{"compound": "bcc nickel", "method": "PBEsol+SOC", "density of states within about 0.2 eV of the Fermi level [states/eV per atom]": 1.849, "largest spin moment on one atom [μB]": 0.506, "largest orbital moment on one atom, in size [μB]": 0.037, "experiment": "Ni (fcc, Fm-3m): ordered moment = 0.6 μB (for Ni, 0 K, neutron diffraction)"}
{"compound": "Cu2HgSnTe4", "space_group": "Aem2", "method": "DFT-HSE06", "energy of formation [eV/atom]": -0.3}